Simulation summary

Compound, Method, Remark, Result
LaCo₅/α-Ga₂O₃ (0001) stack, r2SCAN with HSE06 band edges, this method failed its lab check, electron barrier 0.78 eV; hole barrier 3.84 eV
orthorhombic TiSi (110)/tetragonal Dy₂O₂Te (102) contact, r2SCAN+rVV10 with HSE06 band edges, this method failed a lab check: a barrier's change between two metals on one substrate; 4f levels left out, electron barrier 0.80 eV; hole barrier 0.86 eV
Al₀.₈Ca₀.₂O₁.₄ deposited on GaN, r2SCAN with hybrid band edges, a learned potential made the glass; this method failed a lab check: barrier for electrons, electron barrier 2.541 eV
YNi/3C-SiC (110) stack, r2SCAN with HSE06 band edges, this method failed its lab check, electron barrier 0.47 eV; hole barrier 1.75 eV